Computed values

| crystal | system | method | remark | stable charge state with the Fermi level at the VBM of monoclinic HfO2 [e] | thermodynamically stable charge q with EF at EC of monoclinic HfO2 [e] |
|---|---|---|---|---|---|
| O vacancy near the interface between monoclinic HfO2(001) and amorphous SiO2, HfO2 on top | interface 1, 2.5 Å deep in monoclinic HfO2, 4 bonds to Hf | r²SCAN | one site in one model; shallow levels aren't counted | 2 | -1 |